Calculated properties

m-HfO2, pair made of substitutional tin on the hafnium site and a hydrogen interstitial, net spin 0 μB at charge +1 and 1 μB at charge 0
functional: DD-r2SCAN
remark: one charge is never the lowest (negative U); such values missed their lab check
vertical transition energy for radiative electron capture, initial charge state +1: 0.36 eV
vertical photoionization energy for electron emission from charge state 0: 3.02 eV